Q: What does r2SCAN meta-GGA give for a random alloy of WTaB [I4/mcm] (remark: The cell didn't keep the structure that is given, since the atoms of one kind of site moved 0.20 Å together, so its values are those of a distorted form)?
A: The formation energy is -0.46 eV/atom.